Calculated properties

HSE06 predicts that interstitial O in bixbyite In2O3 (Ia-3) (in its lowest form at each charge) (remark: not checked against measurements) has a change in formation energy at a hydrostatic volume change of -1.5% (charge +2, Fermi level at the valence band top) of 186 meV, a change in formation energy at a hydrostatic volume change of +1.5% (charge +2, Fermi level at the valence band top) of -182 meV, a change in formation energy at -2% biaxial strain in the (001) plane in the most favourable orientation (charge +2, Fermi level at the valence band top) of 165 meV, a change in formation energy at +2% biaxial strain in the (001) plane in the most favourable orientation (charge +2, Fermi level at the valence band top) of -346 meV, a change in formation energy at -1% strain under uniaxial stress along [110] in the most favourable orientation (charge +2, Fermi level at the valence band top) of 4 meV and a change in formation energy at +1% strain under uniaxial stress along [110] in the most favourable orientation (charge +2, Fermi level at the valence band top) of -74 meV.
HSE06-D3(BJ)//r2SCAN+rVV10 predicts that the etch step (*Si)SiF3 + HCl(g) → *SiH + SiClF3(g) (HCl breaking the last Si-Si back bond; once the site has reacted with 2 HF) on Si(100)-(2×1), with one H on each dimer atom (1.18 nm² cell) (remark: not checked against measurements) has an adsorption energy before reaction (negative if bound) of -0.21 eV and a reaction energy (from the separated reactants to the separated products, at the best site found) of -0.80 eV.
DD-PBE0 on HSE06 geometries gives the aluminum–fluorine complex (Al_{Hf}–F_{O}) in monoclinic HfO2 (P2_1/c, monoclinic) (charge +1, spin 1/2, on the O site with 3 Hf at a mean 2.08 Å, about C1 symmetry, nucleus: F with 2 Hf at 2.21 Å and 1 Al at 2.35 Å, part of the defect, 2.63 Å from the atom with the most spin) (remark: a lower, rearranged state exists) an isotropic ¹⁹F hyperfine coupling a of -0.96 MHz, an axial ¹⁹F hyperfine coupling b (A∥ = a + 2b) of 10.0 MHz and a net spin on the atom (in its Voronoi cell) of 0.003 electrons.
harmonic transition-state theory on RPBE//rev-vdW-DF2 gives SiBr3Cl* → SiBr3* + Cl* on Si-terminated TiSi(210) (b < c < a) (remark: the path may rise further; only an estimate, as no saddle converged; the reactant is unbound in this method, so this means little) a log10 of the forward rate constant in s⁻¹ (200 °C) of 8.8, a log10 of the forward rate constant in s⁻¹ (300 °C) of 9.4 and a log10 of the forward rate constant in s⁻¹ (400 °C) of 9.8.
rev-vdW-DF2 gives SiH3N(CH3)2(ad) → SiH2N(CH3)2(ad) + H(ad) on Ni/Si-terminated NiSi(111) precovered with 2.6 × 10¹⁴ Si atoms/cm² (supercell area of 1.16 nm²) (remark: this method missed its lab check on clean surfaces' barriers; the saddle is mainly another motion than the bond's breaking) an activation barrier from the adsorbed reactant of 0.40 eV and an energy of the transition state relative to the gas-phase reactant of -0.50 eV.
r²SCAN gives an In atom (bonded to 5 O; 3.03 Å from the defect) at interstitial H (charge +1; as a hydroxyl; nearest metals In at 2.7 Å, In at 2.8 Å, In at 2.8 Å, In at 3.0 Å and In at 3.0 Å) in a-InGaO (In:Ga = 3:1) (remark: not checked against measurements; a learned potential made the glass; includes a lasting rearrangement of the glass; without the cell's charged background, about 0.2 eV higher per unit of positive charge; with the core hole its sign may differ) an initial-state In 1s binding-energy shift (relative to its element's mean in the defect-free film) of 0.00 eV and an initial-state In 1s binding-energy shift (relative to the same atom without the defect) of -0.09 eV.
ωB97M-V//ωB97X-D3(BJ) gives gaseous SiMe2F2 (name: difluorodimethylsilane) (remark: not checked against measurements) a vertical ionization energy of 11.35 eV and an adiabatic ionization energy of 10.55 eV.
DD-RSH-CAM predicts that the arsenic interstitial in triclinic ordered Hf0.5Zr0.5O2 (P-1, triclinic) (alloy with ordered site occupancies) (remark: a lower state may be missing; this method missed its lab check) has a transition level above valence band (+3/+1) of 3.84 eV, a transition level below conduction band (+3/+1) of 2.67 eV, a transition level above valence band (+1/-1) of 4.87 eV, a transition level below conduction band (+1/-1) of 1.65 eV, a transition level above valence band (-1/-3) of 5.14 eV and a transition level below conduction band (-1/-3) of 1.38 eV.
GGA-PBEsol gives migration of the tantalum interstitial in 4H-SiC (P6_3mc, hexagonal) (path: the lowest for long-range travel within one plane, charge 0) (remark: not checked against measurements) a migration barrier of 1.91 eV.
ωB97M-V//ωB97X-D3(BJ) gives the gas-phase dissociative electron attachment e⁻ + RuCp(dmpd) → Ru(dmpd)⁻ + Cp (dmpd: 2,4-dimethylpentadienyl) (remark: not checked against measurements) a thermochemical threshold energy at 0 K of 4.87 eV.
LAK on r2SCAN geometries gives an O atom (bonded to 1 Ga and 2 Zn at 1.81 to 1.96 Å) in amorphous phase of In-Ga-Zn-O with 1:3:6 cation stoichiometry (pristine, quenched model 4) (remark: such values missed their lab check; a learned potential made the glass) a quadrupole coupling C_Q of ¹⁷O of 4.32 MHz.
HSE06 gives t-phase (P42/nmc) Hf0.5Zr0.5O2 with Al and Ge dopants on 12.5% and 6.25% of the cation sites and compensating vacancies on 3.12% of the O sublattice (fully relaxed Hf13Zr13Al4Ge2O62 supercell, one special quasi-random structure) (remark: not checked against measurements; the tetragonal cell is distorted, and is tetragonal only on average) a mean optical permittivity of 4.30.